amorphous oxide with a metal composition of In:Ga:Zn = 2:2:1, O atom (bonded to 2 In, 1 Ga and 1 Zn; 3.95 Å from the defect) at interstitial H (charge -1; as a hydroxyl; nearest metals Zn at 2.5 Å, Ga at 2.5 Å, In at 2.8 Å, Zn at 2.8 Å and In at 3.0 Å)
functional: LAK on r²SCAN geometries
remark: such values missed their lab check; a learned potential made the glass; metals trap two of the electrons, and in HSE06 such forms are almost never as stable as charge +1
C_Q (e²qQ/h) of ¹⁷O: -2.60 MHz

tin on the indium site with added hydrogen near the interface of a-HfO2 on a-In2O3, 0.3 Å into the a-In2O3 from interface 1
functional: HISS
remark: one site in one model; its depth differs with its charge; not checked against measurements
defect passivation energy, H2 molecule reference, mid-gap Fermi level of amorphous In2O3 (negative = energy released): -2.31 eV

Zr2Ni2Sn (P4/mbm), structure optimized with r2SCAN
functional: HSE06 hybrid DFT
resistivity–mean free path product for transport along a, constant-λ approximation: 47.1 ×10⁻¹⁶ Ω m²
c-axis ρ₀λ figure of merit in the constant-mean-free-path approximation: 8.06 ×10⁻¹⁶ Ω m²
ρ×λ figure of merit (constant mean free path, from the isotropic average of the conductivity tensor): 18.0 ×10⁻¹⁶ Ω m²

Ru(0001), with a quarter layer of O in hcp hollows (2×2), C atom (in C8H10O2Ru; bonded to 3 H and C; one of 2 alike) of the adsorbed product of the step Ru(dmbd)(CO)3 → Ru(dmbd)(CO)2* + CO* (dmbd = 2,3-dimethylbutadiene), coverage 0.99 per nm²
functional: RPBE ΔSCF on r²SCAN+rVV10 geometries
remark: its lab check passed, but had no case like this; the product may have lower forms
C 1s binding energy (referenced to the Fermi level, calibrated to one measured line): 284.46 eV

O adatom on clean NiAl(110), adsorbate density 1.08 nm^-2
functional: RPBE
shortest bond from adsorbate O to surface Al: 1.83 Å

amorphous Al2O3 with 7.2 F per nm², reaction Al* + F* + Hacac(g) → Al(acac)* + HF(g) at a top Al atom (originally bonded to 2 O and 2 F), 1.11 nm² cell
functional: RPBE//r²SCAN+rVV10
remark: not checked against measurements; one patch of a glass that a learned potential made; the surface is metastable, as it has a lower form
ligand-uptake reaction energy: 0.20 eV

interstitial O in amorphous In-Ga-Zn oxide (In:Ga:Zn = 5:1:6), charge -2, as an oxide ion, with O bonded to Zn at 2.00 Å, In at 2.16 Å, In at 2.17 Å, In at 2.26 Å
functional: r2SCAN meta-GGA
remark: a learned potential made the glass
highest harmonic wavenumber of the defect with the host atoms frozen: 488 cm^-1
Bader charge q_Bader of that O: -1.29 e

clean MgO(100) slab, C atom (bonded to 3 H and C; one of 4 alike) of intact adsorbed Zr(NEtMe)4, 0.71 nm⁻² coverage
functional: HSE06 ΔSCF on r²SCAN+rVV10 geometries
remark: its lab check passed, but had no case like this
C 1s XPS peak position on a binding-energy scale zeroed at the adsorbate-free surface's vacuum level and calibrated with one measured line: 289.28 eV